gaseous GeH2I2, name: diiodogermane / ωB97M-V//ωB97X-D3(BJ) (remark: not checked against measurements) / adiabatic ionization energy (the cation is rearranged): 9.17 eV / adiabatic electron affinity: 1.59 eV